Calculated properties

Formula	Symmetry	Case	Theory	Remark	Result
HfMn2AsP	#59	superlattice, 2/2 stacking	PBEsol+DMFT	-	maximum long-time d-shell magnetic moment in the paramagnetic phase 0.419 μB; largest instantaneous d-electron local moment 1.909 μB; m*/m_band 1.403
Ti2Ru3Sb2	#160	-	r2SCAN	-	calculated bandgap energy 0.6 eV
InGaAsSb	P2221	-	PBEsol	-	E_form -0.1 eV/atom
SrAuAs	#194	-	r2SCAN	-	V/N 25 Å^3/atom
BaSrZr2As4	#187	superlattice, 1/1 stacking	SevenNet-0 (machine-learned potential)	-	V/N 26 Å^3/atom
Sr2CeZrN4	#10	superlattice, 1/1 stacking	r2SCAN	-	harmonic average of the effective mass of holes over crystal directions 0.533 m₀
CaMnO2	#59	superlattice, 4/4 stacking	PBEsol	not the ground state	maximum atom-resolved spin moment 4.365 μB
Cu3Au-type Ni3Mn	-	-	LDA	-	E_form 0.0 eV/atom
LaYOs4	F-43m	1 + 1 superlattice	PBEsol	-	V/N 18 Å^3/atom
TiRu2	#65	-	optB88-vdW	-	density of states within about 0.4 eV of the Fermi energy 1.146 states/eV per atom
LiTaFeSn	#216	-	PBEsol	-	harmonic average of the effective mass of holes over crystal directions 0.880 m₀
TaMo3	Fm-3m	-	PET-OMAD-S (machine-learned potential)	-	V/N 16 Å^3/atom